1. In$_{2}$GaAlN$_{4}$ (Pm): GW (G0W0@PBE) computed bandgap 1.14 eV
2. P-AuBr: HSE06@PBE computed bandgap 2.37 eV
3. CaMnSn (P4/nmm): DFT (LDA) (remark: not the ground state) computed bandgap 0.00 eV
4. BiFeO$_{3}$ (Pm$\bar{3}$m): TPSS computed bandgap 0.00 eV
5. Al$_{3}$P$_{2}$As (P3m1): DFT-PBE computed bandgap 1.38 eV
6. HfSiC$_{2}$ (P3m1): DFT-HSE06 computed bandgap 0.98 eV
7. SnGe (I2$_{1}$2$_{1}$2$_{1}$), biaxial ε$_{∥}$ = -0.8%, (001) plane: DFT-PBEsol computed bandgap 0.00 eV
8. Sr$_{2}$BiTaO$_{6}$ (P4/mmm): AM05 computed bandgap 0.00 eV
9. Ba2ZnMoO6 (Fm-3m), at 4 GPa: LDA+U computed bandgap 2.23 eV
10. WS$_{2}$ (P6$_{3}$/mmc): optB88-vdW computed bandgap 1.02 eV; vs experiment: band gap 1.4 eV (2H, bulk, indirect)
11. Mo2 Re1 S8 W1 (Pmm2), -1.5% [001] uniaxial strain: GFN1-xTB (tight binding) computed bandgap 0.00 eV
12. CrN (I4/mmm), +3.6% [100]/[001] shear strain: DFT-PBEsol computed bandgap 0.00 eV
13. GeSiO$_{4}$ (P2$_{1}$): GLLB-SC computed bandgap 7.34 eV
14. MoNBr (Cmmm), at p = 6 GPa: HSE03 computed bandgap 0.00 eV
15. CdAl$_{2}$Se$_{2}$Te$_{2}$ (C2), C2 ordering, 67% unlike pairs: HSE06@PBE computed bandgap 2.34 eV
16. Al$_{5}$Ga$_{3}$Te$_{4}$Se$_{4}$, isolated sheet, biaxially strained in plane by -1.6%: DFT-PBE computed bandgap 1.10 eV
17. WTaSTe$_{3}$ (P3m1): rev-vdW-DF2 computed bandgap 0.00 eV
18. RuTeSe (Pmn21): DFT-PBEsol computed bandgap 0.48 eV
19. NaAlSi (P4/nmm), lattice fixed to that of NaAlGe: DFT-PBE computed bandgap 0.00 eV; vs experiment: unstrained NaAlSi (P4/nmm): band gap 0 eV (a metal, no gap)
20. PtPdNi$_{2}$Ge$_{4}$ (Pm): DFT-PBE computed bandgap 0.00 eV
21. TiNbCo$_{6}$ (P$\bar{6}$m2): optB86b-vdW computed bandgap 0.00 eV
22. SrPbNd$_{4}$O$_{8}$ (Amm2), +3% biaxial (010) strain at constant perpendicular cell length: DFT-HSE06 computed bandgap 4.21 eV
23. ZrTi$_{3}$O$_{8}$ (P2/m), biaxial ε$_{∥}$ = +3%, (100) plane: GFN1-xTB (tight binding) computed bandgap 1.53 eV
24. ZrTiSi$_{2}$O$_{8}$ (Pm): rSCAN computed bandgap 4.83 eV